First-principles data

Rb2PtP2 [Cmcm, No. 63] (element: Rb) was studied in r²SCAN+rVV10, harmonic, where its root-mean-square displacement of Rb along one axis at 298 K by r2SCAN with dispersion forces equals 0.155 Å.